Formula	Space group	Method	Formation energy [eV/atom]	observed
F10 Mn3 Ni2	C2/m	DFT (PBE)	-2.05	-
Cr3 S6 Sb1	R3	r2SCAN meta-GGA	-0.77	-
Al1 La2 N1 O3	I4mm	r2SCAN+D4	-3.11	-
Zn2Mn3O8	C2/m	DFT (PBE)	-1.62	-
Co1 Ni1 O6 Te2	P2$_1$	r2SCAN+U	-1.20	-
Co6 Hf1	P$\bar{6}$m2	r2SCAN meta-GGA	-0.08	-
Ga2 Li1 Pt1	Fm$\bar{3}$m	DFT (PBE)	-0.61	-
Ho1 Pd1 Sb1	P6$_3$mc	DFT (PBE)	-1.06	-
AgVO$_3$ (silver metavanadate)	Pnma	r2SCAN+U	-1.73	-
F7 Mg2 O6 P3	R32	DFT (PBE)	-2.67	-
SrTa$_2$O$_6$ (strontium metatantalate)	Pbam	DFT (PBE)	-3.00	-
Mn3 O4 V1	Pm$\bar{3}$m	PBE+U	-2.00	-
F6 Na1 V2	Pc	r2SCAN+U	-3.10	-
Co1 Rh1 Si2	P2$_1$	r2SCAN meta-GGA	-0.59	-
Ir2 La3 Pt1 Zn3	P$\bar{6}$2m	r2SCAN meta-GGA	-0.77	-
Fe2 Mn1 Si1	P4/mmm	r2SCAN meta-GGA	-0.22	-
Au2 Cl4 F2 Hf1	Fmmm	r2SCAN+rVV10	-1.82	-
LuOCl	P4/nmm	HSE06+D3	-3.28	LuOCl (phase not stated): formation enthalpy -227 kcal/mol (298 K)
La1 Mo1 N3	Pna2$_1$	r2SCAN+rVV10	-1.16	-
Gd1 Li1 O6 Ti2	Pmc2$_1$	r2SCAN+U	-3.35	-
Sr2ReTcO6	R-3	r2SCAN meta-GGA	-2.38	-
Co4 Ni1 Pr1	P$\bar{6}$m2	r2SCAN meta-GGA	0.00	-
B1 Re2 W1	Cmcm	DFT (PBE)	-0.23	-
Al1 Na1 P8	P$\bar{1}$	r2SCAN+rVV10	-0.24	-